formula, space group, case, functional, remark, result
rocksalt indium nitride, -, -, PBE, doubtful, density of states within about 0.2 eV of the Fermi level 0.014 states/eV per atom
hexagonal silver oxide, #164, "biaxially strained by +4.5% in the (0001) plane, cell otherwise fixed", LDA (VWN), -, density of states within about 0.2 eV of the Fermi level 0.646 states/eV per atom; mean Fermi velocity 3.531 10⁵ m/s
trigonal Cu5Ti3W2, #156, P = 10 GPa, AM05, "doubtful: the average over energy may be far from the value at the Fermi level itself, and can even change the other way", density of states within about 0.2 eV of the Fermi level 0.913 states/eV per atom
cubic C3GeSi4, #215, +2% biaxial strain parallel to (001), PBEsol, doubtful, density of states within about 0.2 eV of the Fermi level 0.117 states/eV per atom
tetragonal C2Ca3Sn2Zr3, #115, -, PBE, -, density of states within about 0.2 eV of the Fermi level 0.527 states/eV per atom
orthorhombic ScTaVZr, #25, -, RPBE, -, density of states within about 0.2 eV of the Fermi level 1.048 states/eV per atom; mean Fermi velocity 3.146 10⁵ m/s
orthorhombic HNNb, #31, in the NbNF lattice, PBEsol, -, density of states within about 0.2 eV of the Fermi level 0.272 states/eV per atom
rhombohedral CCrNbSi, #160, -, PBEsol, -, density of states within about 0.2 eV of the Fermi level 0.919 states/eV per atom; mean Fermi velocity 2.615 10⁵ m/s; spin polarisation near the Fermi level -11.11 %; largest spin moment on one atom 0.334 μB
KTi2TaO6, P4mm, on the lattice of KSc2TaO6, PBE, -, density of states within about 0.2 eV of the Fermi level 0.214 states/eV per atom; spin polarisation near the Fermi level 66.12 %
cubic TaZn2, #227, -, r²SCAN, -, density of states within about 0.2 eV of the Fermi level 0.368 states/eV per atom
orthorhombic PdPtSi2, #26, -1% biaxial strain parallel to (001), RPBE, "doubtful: the k-mesh, or the interpolation on it, may be too coarse", density of states within about 0.2 eV of the Fermi level 0.254 states/eV per atom
TiTaNb2Co4, Amm2, -, r²SCAN, -, density of states within about 0.2 eV of the Fermi level 0.810 states/eV per atom
tetragonal CoF6K2Ni, #123, -0.5% biaxial strain parallel to (001), PBEsol, "doubtful: the run may have ended in a false, metastable or unconverged electronic or spin state", "density of states within about 0.2 eV of the Fermi level 0.752 states/eV per atom; spin polarisation near the Fermi level -64.87 %; largest spin moment on one atom 2.617 μB; energy relative to the unstrained cell 0.259 meV/atom; mean in-plane stress, positive in tension -0.020 GPa"
tetragonal Al4CuPd, #123, -, PBEsol, -, density of states within about 0.2 eV of the Fermi level 0.345 states/eV per atom
Al4NbRu5, P4/m, +4.5% shear strain between [110] and [001], LDA, -, density of states within about 0.2 eV of the Fermi level 0.573 states/eV per atom
orthorhombic N3Ti2Zr, #71, -, r²SCAN+rVV10, -, density of states within about 0.2 eV of the Fermi level 0.412 states/eV per atom